DFT results

According to r2SCAN on HSE06 geometries, the O$_{C}$-Vac$_{C}$ associate in cubic diamond (carbon) (charge +1, spin 1/2, about Cs symmetry, nucleus: C with 4 C at 1.53 to 1.55 Å, 2.42 Å from the atom with the most spin, mean of 2 alike, the lower in isotropic coupling's size of 2 such) (remark: may be spin-contaminated; in a test radical the isotropic part was over 25% off the all-electron value) has a carbon-13 contact hyperfine coupling of 32.8 MHz and an anisotropic ¹³C HFC A$_{aniso}$ (A∥ = A$_{iso}$ + 2A_aniso) of 4.84 MHz.